Calculated properties

formula, case, method, remark, energy relative to the most stable structure found for this film [meV per cation]
"free-standing ZrO₂ slab (parent phase: polar orthorhombic Pca21, orientation: (111), cation layers: 5)", "bulk P along [001], HF surface density of 1 per 46 Å² on each of the two faces", r2SCAN+rVV10, not checked against measurements; includes the effect of the field from its faces' net charge; it may have no barrier to the lower form; only metastable, 16